Simulation summary

Calculations on Rb2In3 in I4/mmm with r2SCAN yield a Rb RMS displacement per axis at 298 K of 0.215 Å and an In RMS displacement per axis at 298 K of 0.182 Å.
Calculations on LaCuSe2 in P21/c with r2SCAN+rVV10 yield a La RMS displacement per axis at 298 K of 0.110 Å, a Cu RMS displacement per axis at 298 K of 0.140 Å and a Se RMS displacement per axis at 298 K of 0.111 Å.
Calculations on BaMn2V2O8 in I41/acd with r2SCAN+U yield a Ba RMS displacement per axis at 298 K of 0.102 Å, a Mn RMS displacement per axis at 298 K of 0.083 Å, a V RMS displacement per axis at 298 K of 0.076 Å and an O RMS displacement per axis at 298 K of 0.098 Å.
Calculations on AgCuAl2Se4 in I-42m with r2SCAN yield an Ag RMS displacement per axis at 298 K of 0.160 Å, a Cu RMS displacement per axis at 298 K of 0.142 Å, an Al RMS displacement per axis at 298 K of 0.103 Å and a Se RMS displacement per axis at 298 K of 0.106 Å.
With r2SCAN+rVV10, we obtain for Ba5CaTe6 in C2/m a Ba RMS displacement per axis at 298 K of 0.115 Å, a Ca RMS displacement per axis at 298 K of 0.127 Å and a Te RMS displacement per axis at 298 K of 0.116 Å.
Calculations on MgFeF6 in P-1 with r2SCAN+U yield a Mg RMS displacement per axis at 298 K of 0.098 Å, a Fe RMS displacement per axis at 298 K of 0.085 Å and a F RMS displacement per axis at 298 K of 0.120 Å.
With r2SCAN, we obtain for chalcopyrite silver thiogallate in I-42d an Ag RMS displacement per axis at 298 K of 0.167 Å, a Ga RMS displacement per axis at 298 K of 0.104 Å and a S RMS displacement per axis at 298 K of 0.113 Å.
With r2SCAN+rVV10, we obtain for Ba3Sb2O in Pbam a Ba RMS displacement per axis at 298 K of 0.112 Å, a Sb RMS displacement per axis at 298 K of 0.114 Å and an O RMS displacement per axis at 298 K of 0.123 Å.
With r2SCAN, we obtain for AgMgIrF6 in P-31c an Ag RMS displacement per axis at 298 K of 0.123 Å, a Mg RMS displacement per axis at 298 K of 0.114 Å, an Ir RMS displacement per axis at 298 K of 0.100 Å and a F RMS displacement per axis at 298 K of 0.136 Å.
With r2SCAN, we obtain for aluminate sodalite Sr4Al6O12S a Sr RMS displacement per axis at 298 K of 0.108 Å, an Al RMS displacement per axis at 298 K of 0.080 Å, an O RMS displacement per axis at 298 K of 0.117 Å and a S RMS displacement per axis at 298 K of 0.118 Å.
Calculations on BaSrSiS4 in P21/m with r2SCAN+rVV10 yield a Ba RMS displacement per axis at 298 K of 0.116 Å, a Sr RMS displacement per axis at 298 K of 0.128 Å, a Si RMS displacement per axis at 298 K of 0.102 Å and a S RMS displacement per axis at 298 K of 0.127 Å.
With r2SCAN+U, we obtain for Mg3CoO4 in Cmmm a Mg RMS displacement per axis at 298 K of 0.064 Å, a Co RMS displacement per axis at 298 K of 0.061 Å and an O RMS displacement per axis at 298 K of 0.065 Å.